{"formula": "anatase TiO2(001) fluorinated with 4.7 terminal F nm⁻², with 0.8 O nm⁻² each exchanged for 2 F", "case": "1.28 nm² cell", "xc": "r2SCAN+rVV10", "remark": "a rebuilt layer, which a real surface needn't reach; from a provisional projection", "avg. ICOHP (Ti–O back bonds, intact), before modification, surface Ti binding 1 added F [eV]": -4.57, "mean ICOHP of the intact Ti–O back bonds after modification, for surface Ti bonded to 1 added F [eV]": -4.24}